Calculated properties

[LDA] Ba2LuVO6 (Fm-3m): hole eff. mass (directional harmonic avg.) = 1.139 m_e